Compound, Symmetry, Case, Theory, Remark, Result
chlorine-terminated m-HfO2(-111) with a Cl surface density of 9.2 nm⁻², -, "ligand transfer Cl* + SiI(CH3)3 → I* + SiCl(CH3)3, which hands I to a top Hf atom (originally bonded to 4 O and 3 Cl), 1.31 nm² cell", HSE06-D3(BJ)//r2SCAN+rVV10, r2SCAN+rVV10 missed its lab check on barriers; a lower path may exist; includes a rearrangement after desorption; includes the strain of a crowded layer, "overall barrier (largest rise from any state to a later one, desorption included) 2.10 eV"
gaseous SiMe3(StBu), -, name: (tert-butanethiolato)trimethylsilane, binary-encounter-Bethe (BEB) theory on G0W0 levels//ωB97X-D3(BJ), not checked against measurements, total electron-impact ionization cross section at 70 eV 29.2 Å²; total electron-impact ionization cross section at 100 eV 27.9 Å²; total electron-impact ionization cross section at 200 eV 21.5 Å²; total electron-impact ionization cross section at 500 eV 12.3 Å²; total electron-impact ionization cross section at 1000 eV 7.36 Å²
the reaction Co(CO)4* → Co(CO)3* + CO* on Co/Si-terminated CoSi(100) precovered with 20.5 Co per nm², -, 1.17 nm² cell, harmonic transition-state theory on optB88-vdW//rev-vdW-DF2, "the same calculation in rev-vdW-DF2 missed its lab check on clean surfaces' barriers; an adsorbed state may be short-lived; it may split as it lands; may be too fast, as any rise to the separated fragments isn't counted", log10 of the forward rate constant in s⁻¹ (200 °C) 12.5; log10 of the forward rate constant in s⁻¹ (300 °C) 12.5; log10 of the forward rate constant in s⁻¹ (400 °C) 12.6
monoclinic ZrO2, P21/c, "Si on Zr's site next to Si on Zr's site, in its lowest form at each charge", DD-r2SCAN, not checked against measurements, transition level above valence band (+1/0) 1.28 eV; pressure coefficient of the transition level's height above the valence band (+1/0) 7 meV/GPa; pressure coefficient of the transition level's depth below the conduction band (+1/0) -5 meV/GPa
"Ir(111), with a quarter layer of O in fcc hollows (2×2)", -, "Cr atom (in C4CrO4; bonded to 4 C, and to 3 Ir of the surface) of reacted Cr(CO)6 (split into C4CrO4 (on Ir), CO2 (with O from the slab, with no bond to the surface) and CO (on Ir)), coverage 0.98 per nm²", RPBE ΔSCF on r2SCAN+rVV10 geometries, "its lab check passed, but had no case like this; its calibration, in a metal, may not carry over; other products may be lower; less sure for a transition metal in a compound", "core-level Cr 2p3/2 binding energy (from the Fermi level, calibrated to one measured line) 574.12 eV"
beta-Ga2O3, -, "Hf_Ga–Li_Ga complex, charge 0, spin 1/2, on the Ga site with 6 O at a mean 2.00 Å and the Ga site with 6 O at a mean 2.00 Å, about C1 symmetry, nucleus: O with 3 Ga at 1.84 to 1.96 Å, 2.99 Å from the atom with the most spin", r2SCAN on HSE06 geometries, in a test radical the isotropic part was over 25% off the all-electron value, isotropic ¹⁷O hyperfine coupling a -8.38 MHz; axial ¹⁷O hyperfine coupling b (A∥ = a + 2b) -7.30 MHz
amorphous GaZnO_x (Ga/Zn = 1/1), -, "O atom (bonded to 2 Ga and 1 Zn at 1.81 to 1.97 Å), defect-free, quenched sample 8", r2SCAN with semicore states, such values missed their lab check; a learned potential made the glass, quadrupole coupling C_Q of ¹⁷O 4.90 MHz
the reaction Pt(CH3)3(Cp)* + H* → Pt(CH3)2(Cp)* + CH4* on Pt(111), -, -, optB88-vdW//rev-vdW-DF2, "this method puts whole depositions too far uphill; an adsorbate's ring lies on the surface, and has nearly left its metal", reaction energy (each species adsorbed separately) -2.14 eV
sapphire (Al2O3), -, "Ta_i center, charge 0, spin 1/2, about C1 symmetry, nucleus: Al with 5 O at 1.78 to 2.06 Å, 2.31 Å from the atom with the most spin", HSE, the isotropic part lacks core polarization, isotropic ²⁷Al hyperfine coupling a -19.7 MHz; axial ²⁷Al hyperfine coupling b (A∥ = a + 2b) 0.89 MHz
gas-phase proton-transfer reaction WCl4F + HF → WCl3F2 + HCl, -, -, CCSD(T)//ωB97X-D3(BJ), the same calculation in ωB97M-V missed its lab check on transition metals' reaction enthalpies; strong spin-orbit coupling is left out, reaction enthalpy at 298 K -11.5 kJ/mol
"substrate-free Hf0.5Zr0.5O2 film 6 cation layers thick, cut parallel to the (100) plane of the antipolar Pbca crystal", -, "indexed on a 10.0 × 5.2 × 5.1 Å cell, Hf and Zr in alternate planes, with 2 NH3 taken up on each face per 27 Å² cell", LDA on r2SCAN+rVV10 geometries, not checked against measurements; sensitive to the arrangement of H, magnitude of the difference between its faces' vacuum levels 0.00 eV
ZrN, Fm-3m, "Ge diffusing by the vacancy mechanism, on N's site, paired with a vacancy of N", optB86b-vdW on r2SCAN geometries, the same calculation in r2SCAN missed its lab check, activation energy of diffusion at a fixed vacancy concentration 3.27 eV